First-principles data

When Al₂Ga₂P₃Sb in Cmm2, #35 is calculated with r2SCAN+SOC, the E_f is -0.47 eV per atom.
We ran vdW-DF3-opt1 on Ru₂V in Immm, #71 and found that its atomic volume is 13.4 Å³/atom.
We ran GGA-PBEsol on VPt5 in P4/mmm and found that its density of states N(E) averaged over approximately EF ± 0.2 eV is 1.166 states/eV per atom.
When PbGe₄ in R3m, #160 is calculated with optB88-vdW, the density of states N(E) averaged over approximately EF ± 0.2 eV is 0.117 states/eV per atom.
When BeCuAgSnTe4 in I-4 is calculated with LAK, the computed electronic band gap is 0.00 eV.
When AlCuPt₂ in P4/mmm, #123 is calculated with r²SCAN, the atomic volume is 13.8 Å³/atom.
When SnSi₃ in Imm2, #44 ([001] axis strained uniaxially by -1.6%) is calculated with M08-HX, the computed lowest direct bandgap is 2.662 eV.
We ran PBEsol+DMFT on NbIn3 in Fmmm and found that its computed electronic band gap is 0.00 eV.
We ran HSE on Sr₆S₅Te in C2/m, #12 and found that its mass density is 3.868 g/cm³, its mean nearest-neighbour distance is 2.993 Å, its a is 7.541 Å, its lattice constant b is 13.05 Å, its lattice parameter c is 7.529 Å and its conventional-cell β is 109.5 degrees.
We ran HSE on NiPt₂YB in P4/mmm, #123 and found that its computed electronic band gap is 0.00 eV.
When Al₃CoSc₃Ge₂ in P6̄2m, #189 is calculated with HSE, the atomic volume is 16.7 Å³/atom.
We ran HSE on Mn2InB2 in Cmmm and found that its density of states N(E) averaged over approximately EF ± 0.2 eV is 0.208 states/eV per atom.
We ran r2SCAN+D3(BJ) on Ba₃GeS₄O in R3m, #160 and found that its average electron effective mass is 0.66 m_e.
When YAlO3 in Imma is calculated with r²SCAN, the a is 5.203 Å, the lattice constant b is 7.417 Å, the lattice parameter c is 5.243 Å, the mass density is 5.380 g/cm³ and the mean nearest-neighbour distance is 1.956 Å. When YAlO3 (perovskite, Pnma) is measured, the density is 5.37 g/cm³ (single crystal).
When Sn₆Au₅Ni in R3̄, #148 is calculated with r²SCAN, the E_f is -0.13 eV per atom.
We ran DFT-LDA on GaAlN2 in Pmn21 and found that its atomic volume is 10.7 Å³/atom.